Calculated properties

According to PBEsol on r2SCAN+rVV10 geometries, Mn in place of Ti at the 180° domain wall on (100) in tetragonal BaTiO3 (with a and b clamped to SrTiO3, charge 0, defect at (0.5, 0.5, 0.5) of the non-polar parent's cell, one defect per 65 Å² of wall) (remark: not checked against measurements) has an energy of attraction between the defect and the domain wall (negative if they repel) of 0.013 eV and an absolute value of the defect energy difference between the two domains of 0.000 eV.